Calculated properties

amorphous Al₂O₃ surface with OH at an areal density of 7.2 nm⁻², Cl atom (bonded to Ge; Cl-Ge 2.23 Å) of intact adsorbed GeCl4, θ = 0.90 nm⁻² / HSE06 ΔSCF on r2SCAN+rVV10 geometries (remark: not checked against measurements; one small patch, and a learned potential made the glass; the surface is metastable, as it has a lower form; a bond of the surface opens) / Cl 2p3/2 binding energy shift relative to Cl bonded to Ge in gas-phase GeCl₄: -2.76 eV
pristine AlN (101̄0) facet, Cl atom (in BCl2; bonded to B) of reacted BCl3 (split into BCl2 (on Al and N) and Cl (on Al)), θ = 1.08 nm⁻² / r2SCAN ΔSCF on r2SCAN+rVV10 geometries (remark: not checked against measurements; other products may be lower) / Cl 2p3/2 binding energy shift relative to Cl bonded to B in gas-phase BCl₃: -0.61 eV / initial-state part of BE(Cl 2p3/2) − BE(2p3/2 of B-bonded Cl in BCl₃ gas): 1.02 eV / Cl 2p3/2 final-state shift (screening part only) vs. B-bonded Cl in BCl₃(g): -1.63 eV